Calculated properties

At the scalar-relativistic r²SCAN level, the C + Cd system (two neutral atoms in free space) (lowest state found, a positive value means Cd is the positive end of the dipole) shows a dipole moment at R = 1 Å of -0.70 D, a dipole moment at R = 1.1 Å of -0.07 D, a dipole moment at R = 1.2 Å of 0.55 D, a dipole moment at R = 1.3 Å of 1.13 D, a dipole moment at R = 1.4 Å of 1.63 D and a dipole moment at R = 1.5 Å of 2.03 D.
According to DFT-HSE06, Pd₅MgP (#123) (remark: not checked against measurements) has a Sharvin conductance per unit area through the (001) plane of 0.427 ×10¹⁵ S/m², a Sharvin conductance per unit area through the (100) plane of 0.332 ×10¹⁵ S/m², a Sharvin conductance per unit area through the (110) plane of 0.351 ×10¹⁵ S/m², a Sharvin conductance per unit area through the (101) plane of 0.392 ×10¹⁵ S/m², a Sharvin conductance per unit area through the (111) plane of 0.390 ×10¹⁵ S/m² and a ⟨G/A⟩ in the ballistic limit, averaged over all plane normals of 0.396 ×10¹⁵ S/m².
At the HSE06 on r²SCAN geometries level, the extrinsic stacking fault on (111) in InAs (indium arsenide) (#216) (repeat distance 56 Å) (remark: the cell has little or no gap; a shift away from the gap comes only from the repetition) shows a calculated bandgap narrowing of -0.011 eV, a valence band maximum relative to that of the perfect crystal of -0.001 eV and a conduction-band-edge shift with respect to the defect-free crystal, ΔE_CBM of 0.010 eV.
According to PBEsol on r²SCAN+rVV10 geometries, substitutional silicon at the Hf site in the 180° polarization domain wall lying on (010) in Pca2_1 HfO₂ (Pbca-like wall, tetragonal mode reversed, polar layers in registry, charge state 0, defect at (0, 0, 0) in the nonpolar parent cell, one defect per 53 Å² of wall) (remark: not checked against measurements) has a binding energy of the defect to the domain wall, positive for attraction of 0.010 eV and an absolute energy difference between the two domains of 0.000 eV.
At the optB88-vdW//rev-vdW-DF2 level, the reaction SiH4* → SiH3* + H* on Mo(110) precovered with 10.7 O per nm² (1.12 nm² cell) (remark: the same calculation in rev-vdW-DF2 missed its lab check on clean surfaces' barriers; the layer has a lower arrangement that the search missed; any barrier to entering the layer is left out) shows an ETS − E(gas-phase reactant) of -0.17 eV.
According to rev-vdW-DF2, Al-terminated θ-CuAl₂(001) with one Cu atom 1.0 Å below the surface replaced by Ni has a vertical position of Ni above the clean surface's outermost atoms of -1.09 angstrom, a Ni displacement from the ideal lattice site of 0.12 angstrom, a nearest-neighbor Ni–Al distance of 2.42 angstrom, a nearest-neighbor Ni–Cu distance of 2.43 angstrom, a Bader charge of the nickel atom of -2.78 e and a maximum host-atom displacement of 0.13 angstrom.
At the DFT-r2SCAN level, an O atom (bonded to 2 In and 2 Zn; 3.66 Å from the defect) at an O vacancy (charge 0; the missing O was bonded to 2 In and 2 Zn; nearest metals Zn at 2.1 Å, In at 2.3 Å, Zn at 2.3 Å, In at 2.5 Å and Zn at 2.9 Å) in a-InGaZnO (In:Ga:Zn = 5:1:6) (remark: not checked against measurements; a learned potential made the glass; it may ionize in a larger cell; with the core hole its sign may differ) shows an O 1s BE shift (initial state only) vs. mean O BE of the defect-free film of 0.01 eV and an O 1s binding energy shift without final-state effects, relative to the same atom in the absence of the defect of 0.14 eV.
According to optB88-vdW//r²SCAN+rVV10, tetrakis(dimethylamido)hafnium adsorbed on a full inhibitor layer of ethanol (bound by EtOH → C2H5O* + ½ H2; 5.4 per nm²), less one molecule per cell, on bare Co(0001) (1.47 nm² cell) (remark: not checked against measurements; the reference layer relaxed to a lower form) has a molecular E_ads, negative for exothermic adsorption of -0.83 eV.
At the ωB97M-V/SMD//B3LYP-D4 level, the aqueous cleavage of the Sn-O bond of Sn(CH3)(OH)2-OSn(OH)2CH3 (a cluster model of a tin-oxo resist) by OH⁻ (hydrolysis in 1 M etchant with 3 extra explicit solvent waters) (remark: this method missed its lab check; no saddle was found, so a constrained structure stands in for it; includes the metal's uptake of water; the metal may hold too few waters; forms with a further bridge, which can be much lower, were left out) shows a ΔGTS relative to the free reactants for Sn–O bond scission at 25 °C of -26.2 kJ/mol.
At the ωB97M-V//ωB97X-D3(BJ) level, the gas-phase dissociative ionization e⁻ + RhCp(cod) → RhCp + cod⁺ + 2 e⁻ (cod: 1,5-cyclooctadiene) (remark: not checked against measurements) shows a thermochemical onset at 0 K of 11.91 eV.
At the DFT-r2SCAN level, a substitutional phosphorus atom in Ir (iridium) (#225) shows a relaxation volume in a 216-site supercell of 0.1 Å3, a minimum interatomic distance between the defect atom and Ir of 2.43 angstrom, an off-center displacement of the P defect atom of 0.43 angstrom and a Bader charge on the P point-defect atom of 0.18 e.
At the r²SCAN ΔSCF on r²SCAN+rVV10 geometries level, a C atom (in C8H24N4Ta; bonded to 3 H and N, and to Ti of the surface) of reacted Ta(NMe2)5 (split into C8H24N4Ta (on Si and Ti) and C2H6N (on Ti)) on bare C54-TiSi2(001) (coverage 0.64 per nm²) (remark: not checked against measurements; the thin slab distorts; the surface is metastable, as it has a lower form; other products may be lower) shows a C 1s XPS chemical shift vs. C bonded to 3 H and N in gas-phase Ta[N(CH3)2]5 (adsorbate-free surface work function added) of -0.88 eV, an initial-state part of the C 1s shift (relative to C bonded to 3 H and N in gaseous Ta(NMe2)5, after adding the adsorbate-free surface's work function) of 1.55 eV and a final-state (screening) part of the C 1s shift (relative to C bonded to 3 H and N in gaseous Ta(NMe2)5, after adding the adsorbate-free surface's work function) of -2.43 eV.
At the r²SCAN + a Boltzmann size-effect model level, CrB-type vanadium monoboride (single-crystalline, (111) top surface, in-plane current with I ⟂ [10-1], specularity parameter p = 0 at all surfaces) (remark: not checked against measurements; its bulk resistivity comes from a calculation that missed its lab check) shows a thin-film resistivity at 295 K and 5 nm thickness of 19.2 uOhm cm, a thin-film resistivity at 295 K and 10 nm thickness of 14.3 uOhm cm and a thin-film resistivity at 295 K and 20 nm thickness of 11.5 uOhm cm.
At the rev-vdW-DF2 on r²SCAN+rVV10 geometries level, one Ru atom adsorbed on 4% biaxially tensile-strained free-standing pristine monolayer h-BN (remark: the same calculation in r2SCAN+rVV10 missed its lab check) shows a binding energy at the most stable site, relative to the free atom (positive = bound) of 1.52 eV and a saddle-point energy for passing through, measured from the free-atom limit of 2.85 eV.
At the DFT-HSE06 level, the hydrogen–magnesium complex (Hᵢ–Mg_Hf) in monoclinic hafnium oxide (charge 0, spin 1/2, about C1 symmetry, nucleus: Hf with 7 O at 2.04 to 2.27 Å, 2.1 Å from the atom with the most spin) (remark: this charge is never the stable one; the isotropic part lacks core polarization) shows a principal component of A(¹⁷⁷Hf) with the smallest absolute value of -16.9 MHz, a ¹⁷⁷Hf HFC principal value Aii (second largest in magnitude) of -17.9 MHz and a largest-magnitude principal value of the ¹⁷⁷Hf hyperfine tensor of -19.3 MHz.
At the transition-state theory on r²SCAN+rVV10 level, MoCl5 adsorbed on a full inhibitor layer of 1,3-diisopropylimidazol-2-ylidene (bound by IiPr → C9H15N2* + ½ H2; 1.3 per nm²) on clean W(110) surface (at a gas pressure of 10 Pa, in a 1.48 nm² simulation cell) (remark: not checked against measurements; the inhibitors move aside, over an unknown barrier; with estimated vibrations) shows a log10 of the equilibrium fractional coverage of the molecular (non-dissociated) precursor state at 400 °C, ignoring its reactions of 0.0.
According to DFT-r2SCAN, an O atom (neighbours Zn at 1.96 Å (which has 4 O), Zn at 2.10 Å (5 O), In at 2.12 Å (4 O), In at 2.22 Å (6 O); 3.19 Å from the defect) at an O vacancy (charge +1; the missing O was bonded to 3 In and 1 Zn; nearest metals In at 2.0 Å, In at 2.3 Å, Zn at 2.4 Å, In at 2.4 Å and Zn at 3.2 Å) in a-InGaZnO (In:Ga:Zn = 4:1:1) (remark: not checked against measurements; a learned potential made the glass; it may ionize in a larger cell; this form is never the stable one in HSE06) has a ¹⁷O isotropic hfcc of -39.5 MHz, a ¹⁷O hyperfine coupling Axx (smallest-magnitude principal value) of -31.9 MHz, an oxygen-17 principal hyperfine parameter A of intermediate magnitude of -32.2 MHz and a largest-magnitude principal value of the ¹⁷O hyperfine tensor of -54.5 MHz.
At the a collision-limit estimate on r²SCAN-D4//PBE0-D3(BJ) level, the gas-phase reaction [GaBr]2 → 2 GaBr (remark: not checked against measurements) shows a maximum possible log10 k∞ at 200 °C, k∞ in s⁻¹ of 9.1, a maximum possible log10 k∞ at 300 °C, k∞ in s⁻¹ of 10.4 and a maximum possible log10 k∞ at 400 °C, k∞ in s⁻¹ of 11.3.
According to ωB97M-V, the gas-phase reaction MoHI3 → MoI2 + HI (remark: not checked against measurements; unsure, as CCSD(T) disagrees; spin-contaminated; the products need a change of spin) has a ΔH‡ (298 K), one step of 217.6 kJ/mol, a ΔG‡ (298 K, 1 bar), one step of 210 kJ/mol, a ΔG‡ (500 K, 1 bar), one step of 206 kJ/mol, a ΔG‡ (700 K, 1 bar), one step of 203 kJ/mol and a ΔS‡ (298 K, 1 bar), one step of 24 J/(mol K).
According to rev-vdW-DF2//r²SCAN+rVV10, the reaction [C5H7O2]* + Ru(dmbd)(CO)3 → [C5H7O2]Ru(dmbd)(CO)2* + CO (Ru(dmbd)(CO)3 = tricarbonyl(2,3-dimethylbutadiene)ruthenium) at a full inhibitor layer of acetylacetone (enol) (bound by Hacac → C5H7O2* + ½ H2; 3.4 per nm²), less one molecule per cell, on TiN(100) (clean surface) (1.78 nm² surface unit cell) (remark: not checked against measurements; from a constrained structure, not a true saddle; its electronic state is in doubt) has a barrier height measured from the adsorbed state of 3.05 eV.
According to HSE06-D3(BJ)//r²SCAN+rVV10, the etch step *Al + *OH + HBr(g) → *Al-Br + H2O(g) (HBr turning OH into H2O) on AlN(0001) (top-layer Al sites: 75% Al-OH, 25% Al-H₂O) (1.00 nm² supercell) (remark: one edge is a state of the slab's back; other bonds change too; the polar slab has an unscreened field; the surface is metastable, as it has a lower form) has a calculated thin-slab band gap including surface states after the reaction step and removal of any gaseous product of 3.72 eV, a vacuum-aligned highest occupied level of the product slab, free of gaseous products of -7.50 eV and an E_LUMO of the reacted slab (E_vac = 0, any gas product removed) of -3.79 eV.
According to B3LYP-D4/C-PCM, the second transition state in the aqueous cleavage of the Si-O bond of SiF3-OSi(OH)3 (a cluster model of SiO2) by water (helped by F⁻) (3 further explicit waters, etchant at 1 mol/L, associative path; at this point: Si-O breaks and H transfer) (remark: the vibrations don't confirm a saddle) has a silicon–oxygen separation along the bond to the leaving group of 2.323 angstrom and a modulus of the imaginary frequency ωi of 20 cm-1.
According to HSE06 on r²SCAN geometries, a Ga atom (bonded to 4 O; 3.91 Å from the defect) at interstitial H (charge -1; as H on metal; nearest metals Zn at 1.7 Å, Zn at 1.7 Å, Zn at 2.4 Å, Zn at 3.1 Å and In at 3.1 Å) in a-InGaZnO (In:Ga:Zn = 1:3:2) (remark: such values missed their lab check; a learned potential made the glass; usually not the lowest form at this charge) has a ⁷¹Ga NMR quadrupolar coupling parameter C_Q of 16.5 MHz.
According to r²SCAN+rVV10//rev-vdW-DF2, Nb₅B₆ (#65) (remark: not checked against measurements) has a Gibbs free energy of formation at 200 °C (harmonic approximation) of -0.846 eV per atom, a Gibbs free energy of formation at 300 °C (harmonic approximation) of -0.842 eV per atom and a Gibbs free energy of formation at 400 °C (harmonic approximation) of -0.838 eV per atom.
According to r²SCAN + harmonic transition-state theory, boron interstitial migration in WSi₂ (tungsten disilicide) (#139) (along the slowest direction, in the (001) plane) (remark: not checked against measurements; most of the impurity would be trapped at vacancies, so a measured diffusivity would be lower) has a log10 of the diffusion coefficient in m²/s at 100 °C of -38.8, a log10 of the diffusion coefficient in m²/s at 400 °C of -24.3, a log10 of the diffusion coefficient in m²/s at 800 °C of -17.5, an effective activation energy of diffusivity, −kB d(ln D)/d(1/T), at 400 °C of 2.42 eV and a log₁₀[D₀/(m² s⁻¹)] at 400 °C of -6.2.
According to RPBE on rescaled r²SCAN geometries, a free-standing 1.07 nm thick (0001) film of Ru (ruthenium) (#194) (slab of 5 atomic layers, ordered H adlayer (7.9 atoms/nm²) on the top surface, 300 K, transport along [11-20]) (remark: not checked against measurements) has a Sharvin conductance per unit width of 21.5 G₀/nm, a ballistic conductance per unit area of 1.55 ×10¹⁵ S/m², a ballistic conductance per unit area relative to bulk of 1.08, a σ/σ_bulk (same constant τ) of 0.785 and a ballistic conductance normalised by that of the bare film for the same transport direction of 0.889.
At the DFT-r2SCAN level, Sb-doped polar orthorhombic ZrO₂ (Pca2₁) with Sb on 18.8% of cation sites and charge-compensating vacancies on 4.69% of O sites (stress-free, Zr₂₆Sb₆O₆₁ SQS supercell, one configuration) (remark: not checked against measurements) shows a one third of the trace of the optical dielectric tensor of 5.26.
According to HSE06 on r²SCAN+rVV10 geometries, the 2H polytype of WS₂ (P63/mmc) with vanadium replacing 12.5% of the tungsten (2.3×10²¹ dopant atoms per cm³) (neutral dopants periodically arranged in the layered bulk, cell fixed to the undoped r2SCAN+rVV10 one, spin-orbit interaction omitted) (remark: this method missed its lab check) has a calculated carrier-induced bandgap shift at matched hole density (undoped host, uniform neutralising background) of -0.065 eV, a hole optical effective mass (undoped host, same hole concentration, jellium background) of 0.759 m0 and a bare plasma frequency ωp of the pristine host at equal hole density in a uniform neutralising background of 2.04 eV.
At the r²SCAN-D4//ωB97X-D3(BJ) level, the gas-phase ion-pair dissociation e⁻ + SeI₂ → SeI⁺ + I⁻ + e⁻ (remark: not checked against measurements) shows a thermochemical onset at 0 K of 7.19 eV.
According to scalar-relativistic CCSD(T), the Li + B system (two neutral atoms in free space) (lowest electronic state found, relative to the separated-atom limit) (remark: not checked against measurements) has a pair potential V(r) at r = 1.2 Å of 3.736 eV, a pair potential V(r) at r = 1.3 Å of 2.251 eV, a pair potential V(r) at r = 1.4 Å of 1.162 eV, a pair potential V(r) at r = 1.5 Å of 0.392 eV, a pair potential V(r) at r = 1.6 Å of -0.131 eV and a pair potential V(r) at r = 1.8 Å of -0.806 eV.
According to DFT (LDA), Mg-Mo co-doped wurtzite GaN with 12.5% Mg and 4.17% Mo on the cation sites (fully relaxed, single Ga₄₀Mg₆Mo₂N₄₈ SQS, single domain) (remark: not checked against measurements) has an elastic tensor component C11 of 320 GPa, an elastic tensor component C12 of 131 GPa, an elastic tensor component C13 of 101 GPa, an elastic tensor component C33 of 327 GPa and an elastic tensor component C44 of 83 GPa.
At the scalar-relativistic Hartree-Fock level, the He + N system (two neutral atoms in free space) (energies in the center-of-mass system, collision at zero impact parameter, lowest state found) (remark: not checked against measurements) shows a closest-approach distance at 1 eV of 1.686 angstrom, a closest-approach distance at 3 eV of 1.368 angstrom, a closest-approach distance at 10 eV of 0.778 angstrom, a closest-approach distance at 30 eV of 0.556 angstrom, a closest-approach distance at 100 eV of 0.377 angstrom and a closest-approach distance at 300 eV of 0.2357 angstrom.